Calculated properties

Cd4Se3S (P-43m) by r²SCAN → excess enthalpy over a mechanical mixture of F-43m CdSe and F-43m CdS 4.026 meV atom⁻¹